r2SCAN+rVV10 predicts that trechmannite (AgAsS₂) has a calculated band gap of 1.50 eV. When AgAsS2 (phase not stated) is measured, the band gap is 2.11 eV (295 K, indirect, polarization parallel to crystal axis, indirect absorption edge).
DFT (r2SCAN) predicts that Ni₃Ge₂Sb in Cmcm has a calculated band gap of 0.00 eV.
HSEsol gives NaCd₂₆Se₂₆At in R3m a calculated band gap of 1.41 eV.
r2SCAN+rVV10 predicts that intermetallic RhCuGa₂ in P2₁ has a calculated band gap of 0.00 eV.